1. calcium palladium germanide (Ca$_2$PdGe$_3$) (space group P6/mmm): DFT-r2SCAN colour parameter L* 72, a* -5, b* coordinate in CIELAB colour space -4, C* (CIELAB color) 7
2. C32H24N2O2 (space group C2): r2SCAN+rVV10 formation energy from the elements -0.04 eV atom⁻¹
3. copper mercury plutonium oxide (CuHgPu$_2$O$_8$) (space group P2/m): r2SCAN+U computed E$_g$ (direct) 1.07 eV, computed energy gap including spin-orbit interaction 0.86 eV
4. KNa2CeCl8 (space group P2/m): r2SCAN+rVV10 volume per atom 28.5 Å3/atom
5. Nb-Co-Ir compound NbCoIr$_2$ (space group Amm2): DFT-r2SCAN incompressibility 280 GPa
6. Y-Ru-Cu compound Y$_2$Ru$_3$Cu (space group R-3m): DFT-r2SCAN net spin moment 0.00 μB per atom
7. vanadium nickel ruthenium germanide (VNiRuGe) (space group I-4m2): DFT-r2SCAN shear modulus 68.1 GPa, Young's modulus E 186 GPa, Poisson's ratio ν 0.37, density ρ 9.26 g/cm^3, incompressibility K 231 GPa, A$_U$ 0.89
8. yttrium selenide (Y$_3$Se) (space group R-3m): r2SCAN+rVV10 DOS at E$_F$ 0.70 per eV per atom